Calculated properties

| Compound | System | Functional | Remark | Result |
|---|---|---|---|---|
| otherwise clean Si(001)-2×1, strained by −1.5% in its plane | reaction GeH3* → GeH2* + H* (decomposition of an adsorbed fragment; the group's H moves to a surface Si atom that is three or more bonds from its site, and its Ge atom bonds to a surface Si atom that is bonded to its site) at the two atoms of one dimer (Si-GeH3 and Si-H), 2.29 nm² cell | r2SCAN+rVV10 | a bare dimer is flat rather than buckled in some state; its electronic state is in doubt; other bonds change too | zero-point correction to the activation barrier -0.03 eV |
| SiO2(101) (α-cristobalite) with 4.9 F nm⁻² | ligand transfer F* + SiCl3(CH3) → Cl* + SiFCl2(CH3), which hands Cl to a top Si atom (originally bonded to 3 O and 1 F), in-plane supercell area: 1.63 nm2 | r2SCAN+rVV10 | - | zero-point correction to the activation barrier (from the adsorbed state) -0.01 eV; zero-point correction to the transition-state energy (relative to the separated reactants) 0.00 eV; zero-point correction to the adsorption energy before reaction 0.01 eV; zero-point correction to the reaction energy (from the separated reactants to the separated products) -0.01 eV |